Calculated properties

1. BaSrTi2O6 (R3m), +2% biaxial strain in the (0001) plane, other dimensions held: PBEsol+U electron effective mass m* 1.29 m0
2. Ge3Si3N8 (P-6): AM05 electron effective mass m* 0.37 m0
3. h-BN (P63/mmc), -2% biaxial strain in the (0001) plane: rev-vdW-DF2 electron effective mass m* 0.52 m0
4. Al2GaLuO6 (R3): PBEsol electron effective mass m* 0.36 m0